First-principles data

Task: estimate the PBE result for the monoclinic HfO2(001) surface (#14) (10.4 Å slab) (remark: doubtful: the cells may differ in a second way, such as a distortion that only some of them made, so their differences needn't come from the stated change).
Answer: electron affinity 2.8 eV
Experiment gives HfO2 (phase not stated) an electron affinity of 2.7 eV.

Task: estimate the PBE+D2 result for the MgMnGe(001) surface (#129) (19.3 Å slab) (remark: doubtful: it includes the strain energy of another functional's geometry).
Answer: surface energy 1.2 J/m2

Task: estimate the PBE result for the (11-20) surface of B2NP (R3m) (5.8 Å film).
Answer: ionization energy 5.4 eV

Task: estimate the PBEsol result for a sheet of In2GaSe3 (remark: doubtful).
Answer: electron affinity 4.5 eV

Task: estimate the PBE result for a sheet of β-GaS (1-layer slab) (remark: doubtful: it includes the strain energy of another functional's geometry).
Answer: energy of formation -0.7 eV/atom

Q: What does GLLB-SC give for the SnSi5(11-20) surface (#156) (H-passivated thin film, t = 8.0 Å)?
A: The calculated band gap is 1.9 eV.

Task: estimate the PBE result for the Ga2AlPAs2(11-20) surface (#156) (4.0 Å slab).
Answer: electron affinity 3.7 eV

Task: estimate the revPBE result for a neutral vacancy on the S sublattice (site 3 of 4) in NbW3S8 (#187) (36-atom supercell) (remark: doubtful: the average over energy may be far from the value at the Fermi level itself, and can even change the other way).
Answer: density of states within about 0.4 eV of the Fermi level 0.203 states/eV per atom